Calculated properties

Calculations on the gas-phase protolysis W((CH3)3CN)2(N(CH3)2)2 + N2H4 → W((CH3)3CN)2(N(CH3)2)(NH2NH) + HN(CH3)2 with PW6B95-D3(BJ)//ωB97X-D3(BJ) (remark: the same calculation in ωB97M-V missed its lab check on transition metals' reaction enthalpies) yield a ΔrH(298 K) of 3.9 kJ mol⁻¹.